## orthorhombic Ba2ScAlS5 in Cmc21, #36
r2SCAN+rVV10 results
distance to the next valence band: 0.00 eV